Calculated properties

crystal, space group, method, "speed of sound (shear waves, polycrystal) [km/s]", Debye temperature from elastic constants [K]
Y3MnAl3SiGe, P-6, PBEsol, 3.829, 472.6
Mg8RhAu3, C2/m, PET-MAD-S 1.6 (machine-learned potential), 1.969, 251.0
Ni2PtAgCu4, Pmm2, r2SCAN, 2.316, 334.6
Cs2WOBr2Cl3, Fmm2, PET-MAD-S 1.6 (machine-learned potential), 1.200, 126.0
Cd2Zn3S3Se2, Imm2, PBEsol, 2.211, 261.4
Al2Ga2NPAs2, C2, r2SCAN, 3.675, 458.7
BaSrGa4Te8, C222, PBEsol, 1.660, 171.2
Zr2Pt12CuAg, I4/mmm, PET-OMAD-S (machine-learned potential), 2.174, 292.3
V3MoRu12, Imm2, PET-OMAD-S (machine-learned potential), 3.347, 469.8
TaNb2Se3, R32, PBEsol, 2.947, 378.7
Co2Cu2Ni, C2/m, EAM (force field), 2.753, 408.2
Ta5Nb3N8, Amm2, PET-OMat-S (machine-learned potential), 3.791, 568.5
LaY2B6, R-3m, PET-OMat-S (machine-learned potential), 4.282, 601.8
Si4CGe3, Cm, r2SCAN, 4.255, 532.0
Zn2Ge2Sb3P, C2, PBEsol, 2.447, 274.5
Yb2NbAsO8, I-4m2, MACE-MPA-0 (machine-learned potential), 1.633, 224.1
Fe3Ni3Pt8In2, Fmm2, MACE-MPA-0 (machine-learned potential), 2.159, 293.8
Ag4Au4Al, Cm, EAM (force field), 1.530, 201.0
LaY4GaSe4, Cm, PET-OMAD-S (machine-learned potential), 2.373, 271.9
Ta3VPt8Ni4, I222, MACE-MPA-0 (machine-learned potential), 2.460, 335.3
Li6Be3Si2Ge, Imm2, PBEsol, 5.166, 738.5
V12GaCoRh2, Fm-3, MACE-MPA-0 (machine-learned potential), 3.110, 438.6
PbSn3TeSe3, Amm2, PET-OMAD-S (machine-learned potential), 1.695, 184.9
Mg2Cd2HgSeTe4, C2, r2SCAN, 1.638, 170.6
BaSrSn3O8, Cm, MACE-MPA-0 (machine-learned potential), 2.574, 340.3
Ti8Co7Ir, I4/mmm, PET-OMat-S (machine-learned potential), 2.925, 408.9
Ba2SrZn3O6, C2, MACE-MPA-0 (machine-learned potential), 2.438, 316.4
Zr4Ti4Zn4Ga3Si, I222, PET-MAD-S 1.6 (machine-learned potential), 2.924, 379.0
CsZnCdBO3Cl2, R3, SevenNet-l3i5 (machine-learned potential), 1.782, 199.9
MgAlGaSe2Te2, C2, PET-OMat-S+D3(BJ) (machine-learned potential), 1.959, 213.7
TlHgInBrCl5, P1, r2SCAN, 1.030, 109.5
Ta2NbMo3Co15Pt3, P1, PET-OMat-S (machine-learned potential), 3.108, 444.6